When Y6Rh5Ga (space group No. 71) is calculated with r²SCAN, the elastic constant (C44) is 36.8 GPa, the elastic constant (C55) is 37.7 GPa and the elastic constant (C66) is 37.8 GPa. When Sc3AgAl2 (space group No. 123) is calculated with r²SCAN, the resistivity times mean free path along worst axis is 18.8 ×10⁻¹⁶ Ω m². We ran r²SCAN on Ta3Nb4Au (space group Pmmm) and found that its interband ε2 (0.5 eV) is 140, its interband ε2 (0.75 eV) is 88, its interband ε2 (1 eV) is 52, its interband ε2 (1.25 eV) is 36, its interband ε2 (1.5 eV) is 28 and its interband ε2 (2 eV) is 20. When CrZrF6 (space group No. 139) is calculated with r2SCAN+U, the electron density of states mass is 4.8 m_e, the effective density of conduction states at 300 K is 2.6e+20 per cm³, the distance to the next conduction band of its spin is 0.43 eV, the hole mass is 2.9 m_e, the hole density of states mass is 6.4 m_e and the effective density of valence states at 300 K is 4.1e+20 per cm³. When Mg4MnSe5 (space group No. 8) is calculated with r2SCAN+rVV10, the energy above hull is 29 meV/atom, the cohesive energy is 3.76 eV/atom and the density is 3.52 g/cm³. When chalcopyrite cadmium silicon phosphide is calculated with GW (G0W0@r2SCAN), the calculated least direct gap is 2.17 eV, the quasiparticle weight at valence top is 0.77, the quasiparticle weight at conduction bottom is 0.80, the calculated band gap with spin-orbit coupling is 2.17 eV and the calculated least direct gap with spin-orbit coupling is 2.17 eV. In the lab, it shows a smallest direct gap of 2.65 eV (chalcopyrite, 293 K, thermoreflectance) and a band gap of 2.2 eV (chalcopyrite, 0 K). When Y2RhIr4B4 (space group No. 69) is calculated with r²SCAN, the electrons per atom (filled shells, Y 4d) is 2.0, the band centre from the Fermi level (filled shells, Y 4d) is -3.37 eV, the electrons per atom (filled shells, Rh 4d) is 8.2, the band centre from the Fermi level (filled shells, Rh 4d) is -3.71 eV, the electrons per atom (filled shells, Ir 5d) is 7.8 and the band centre from the Fermi level (filled shells, Ir 5d) is -4.22 eV. We ran r²SCAN on Fe3Co5 (space group No. 123) and found that its magnetisation is 2.33 T and its spin polarisation at Fermi level is -65 %. When NaV(HPO4)2 (space group No. 15) is calculated with r2SCAN+U shifted to the HSE06 gap, the refractive index at long wavelengths is 1.61, the electronic permittivity is 2.59, the refractive index at 589 nm is 1.63, the birefringence at long wavelengths is 0.030, the birefringence at 589 nm is 0.032 and the Abbe number is 53. When rubidium silicide (space group No. 142) is calculated with r2SCAN shifted to the HSE06 gap, the refractive index at long wavelengths is 2.65, the electronic permittivity is 7.01, the refractive index at 589 nm is 3.51, the birefringence at long wavelengths is 0.021, the birefringence at 589 nm is 0.013 and the onset of direct absorption at 1 per μm is 1.97 eV. We ran r2SCAN+rVV10 on C6H15NO2 (space group No. 2) and found that its hole mass (at 3° from a) is 2.4 m_e and its hole mass (at 2° from [011]) is 29 m_e. We ran r2SCAN+U on MgFeAlO4 (space group P4122) and found that its volume is 9.9 Å³ per atom. When Ba3Zn4Sn4 (space group No. 71) is calculated with r²SCAN, the interband ε2 (0.5 eV) is 21, the interband ε2 (0.75 eV) is 15, the interband ε2 (1 eV) is 15, the interband ε2 (1.25 eV) is 18, the interband ε2 (1.5 eV) is 18 and the interband ε2 (2 eV) is 22. We ran r²SCAN on Sr2SbO2Se2 (space group No. 12) and found that its wavelength (dip in reflectance) is 400 nm and its reflectance (dip in reflectance) is 17 %. We ran r2SCAN + SOC on AlCr5Se8 (space group No. 216) and found that its spin magnetisation is 0.67 T. We ran r²SCAN on SrNi2Ir3 (space group No. 191) and found that its volume is 16.2 Å³ per atom.